DFT results

| Compound | Symmetry | Case | Theory | Computed bandgap [eV] |
|---|---|---|---|---|
| Sn1 Te4 Y2 | Cm | pressure: 1.5 GPa | DFT (r2SCAN) | 0.74 |